Calculations on the Ge<sub>Te</sub> defect (6-fold site) in Bi2Te3-type In<sub>2</sub>Te<sub>3</sub> (1 in 21) with r²SCAN+D3(BJ) yield a density of states N(E) averaged over approximately E<sub>F</sub> ± 0.4 eV of 0.407 states/eV per atom.

With rVV10, we obtain for a two-dimensional (2D) nanosheet of OsKOCl<sub>4</sub> in C2/m (1 layer) (remark: doubtful) a density of states N(E) averaged over approximately E<sub>F</sub> ± 0.2 eV of 0.711 states/eV per atom, a spin polarization P close to the Fermi level of -47.01 % and a largest on-site spin moment of 0.216 μB.

Calculations on ordered ZrSe<sub>0.25</sub>S<sub>1.75</sub> in R3m with GFN1-xTB (tight binding) yield a hole eff. mass (directional harmonic avg.) of 1.226 m_e, a Voigt–Reuss–Hill shear modulus of 13.63 GPa, an E<sub>VRH</sub> of 34.85 GPa, a highest zone-center phonon frequency of the computed cell of 304.5 cm⁻¹, an E<sub>mix</sub> (ref. ZrS<sub>2</sub> and ZrSe<sub>2</sub>, both Fd-3m) of -14.07 meV atom⁻¹ and a ν<sub>VRH</sub> of 0.278.

Calculations on a neutral Ca vacancy in 6R-CaSi2 in R-3m (24-atom cell) with DFT (r2SCAN) yield an average outward breathing displacement of the defect's nearest neighbours of -0.021 Å and a largest atomic shift in the host crystal of 0.098 Å.

With optB86b-vdW, we obtain for the neutral Va<sub>Mg</sub> defect (site 2 of 3) in SnMg<sub>4</sub>Sr<sub>2</sub>Ge<sub>3</sub> in P-4m2 (30-atom cell, from the pure elements) (remark: doubtful: it includes the strain energy of another functional's geometry) a ΔE<sub>f</sub> of 2.1 eV.

Calculations on the Si<sub>As</sub> defect (next to 3 Al and 1 B) in AlB<sub>2</sub>As<sub>3</sub> in P3m1 (1 in 27) with DFT (r2SCAN) yield an a of 3.563 Å, a c-axis length of 9.026 Å, a mean distance between the dopant and its 4 nearest neighbours of 2.232 Å and a relative variation of the volume per atom of -0.510 %.

Calculations on a neutral Te-on-Pb antisite (site 7 of 7) in Pb7Se3Te4 in Cm (42-atom cell) with DFT (LDA) (remark: doubtful: the moment doesn't fit the electron count, so bands are partly filled on this k-mesh) yield a total spin magnetic moment of the cell of 1.72 μB and a largest on-site spin moment of 0.698 μB.

Calculations on a neutral Se-on-Cd antisite (site 2 of 3) in Cd3Zn2Se4Te in Cm (30-atom cell, from the pure elements) with DFT (r2SCAN) yield a ΔE<sub>f</sub> of 3.0 eV.

With TPSS, we obtain for NbTiSi in Ima2 a density of states N(E) averaged over approximately E<sub>F</sub> ± 0.4 eV of 0.639 states/eV per atom.

With DFT-PBEsol, we obtain for the (11-20) surface plane of Ti<sub>2</sub>Zr<sub>2</sub>C<sub>3</sub>N in R-3m (4.7 Å film) a calculated band gap of 0.0 eV.

Calculations on SrCuMnGe2 in I-4m2 with DFT-PBEsol yield a density of states N(E) averaged over approximately E<sub>F</sub> ± 0.2 eV of 0.523 states/eV per atom, a spin polarization P close to the Fermi level of -3.45 %, a Voigt–Reuss–Hill shear modulus of 47.02 GPa, an E<sub>VRH</sub> of 116.7 GPa, a C<sub>11</sub> of 145.8 GPa and a C<sub>12</sub> of 24.19 GPa.

Calculations on the (010) surface of CoCu5Al4 in C2/m (5.9 Å film) with DFT (r2SCAN) yield a density of states N(E) averaged over approximately E<sub>F</sub> ± 0.2 eV of 0.462 states/eV per atom and a largest on-site spin moment of 1.833 μB.

With r²SCAN+rVV10, we obtain for a two-dimensional (2D) nanosheet of Sn<sub>2</sub>CdO<sub>2</sub>Br<sub>2</sub> in C2/m (2 layers) an EA of 3.6 eV.

Calculations on the (111) surface plane of L12 Ir<sub>3</sub>Ti (4.4 Å film) with DFT-PBEsol yield an E<sub>surf</sub> of 2.7 J/m^2.

Calculations on the (10-10) surface of Mg4AuZn3 in R-3m (5.3 Å film) with DFT-PBEsol yield a density of states N(E) averaged over approximately E<sub>F</sub> ± 0.2 eV of 0.427 states/eV per atom.

With DFT (r2SCAN), we obtain for the (110) surface plane of PtZr<sub>2</sub>Mg in P4mm (11.7 Å film) a vacuum work function of 3.9 eV.